With rev-vdW-DF2, we obtain for the reaction HCl* + O* → OH* + Cl* on Ni/Si-terminated NiSi(010) (axes b < a < c) (remark: this method missed its lab check; the top lies below the separated reactants or products) an E$_{a}$ relative to separately adsorbed reactants of -0.03 eV.
With optB88-vdW//rev-vdW-DF2, we obtain for the reaction cyclo[CCCH2CH2CCCH2CH]* + O* → cyclo[CCCH2CHCCCHCH2]* + OH* on Ir(211) (remark: the same calculation in rev-vdW-DF2 missed its lab check) an E$_{a}$ relative to separately adsorbed reactants of 1.74 eV.
With r2SCAN+rVV10//rev-vdW-DF2, we obtain for the reaction Ru(dmbd)(CO)3* + O* → Ru(CO)3* + CH3C(CH2)C(CH2)(CH3)O* on Ru(10-11) (dmbd: 2,3-dimethylbutadiene) (remark: the same calculation in rev-vdW-DF2 missed its lab check; a much lower path may exist) an E$_{a}$ relative to separately adsorbed reactants of 2.44 eV.
Calculations on the reaction MoOCl$_{4}$* + H* → MoOCl$_{3}$* + HCl* on Mo(110) precovered with 10.7 H per nm² (in-plane cell area 1.12 nm²) with RPBE//rev-vdW-DF2 (remark: an adsorbed state may be short-lived; it may split as it lands; the layer rearranges into a higher form than its reference, and a lower one may exist; only an estimate, as no saddle converged) yield an E$_{a}$ relative to separately adsorbed reactants of 1.81 eV.
With optB88-vdW//rev-vdW-DF2, we obtain for the reaction Ir(Cp)* + H* → Ir* + CpH* on Al/Ir-terminated IrAl(110) (remark: the same calculation in rev-vdW-DF2 missed its lab check; only an estimate, as no saddle converged) an E$_{a}$ relative to separately adsorbed reactants of 2.69 eV.
Calculations on the elementary step NH$_{3}$* + Cl* → NH$_{2}$* + HCl* on Co/Si-terminated CoSi$_{2}$(110) with rev-vdW-DF2 (remark: this method missed its lab check) yield an E$_{a}$ relative to separately adsorbed reactants of 1.23 eV.
With RPBE//rev-vdW-DF2, we obtain for the adsorbate reaction NH* + O* ⟶ OH* + N* on the (211) surface of rhodium an E$_{a}$ relative to separately adsorbed reactants of 0.73 eV.
Calculations on the reaction WH2Cp2* + H* → WHCp2* + H2* on W(110) with rev-vdW-DF2 (remark: this method missed its lab check; the barrier may be far too high, as the path may not begin at the reactant's lowest pose) yield an E$_{a}$ relative to separately adsorbed reactants of 5.50 eV.